Simulation summary

transition-state theory on HSE06-D3(BJ)//r2SCAN+rVV10 predicts that tris(tert-butoxy)(hydroxy)silane adsorbed on methylated amorphous SiO2 with 2.8 Si-CH3/nm² and 1.4 OH/nm² (model of SiOCH) (1.45 nm² supercell, gas pressure 10 Pa) (remark: not checked against measurements; one patch of a glass that a learned potential made; the slab may have a lower form) has a log10 of the equilibrium fractional coverage by the intact molecule at 250 °C, ignoring reactions of -5.3.